Calculated properties

NbWCr4 (space group F-43m) by r2SCAN meta-GGA => calculated band gap 0.00 eV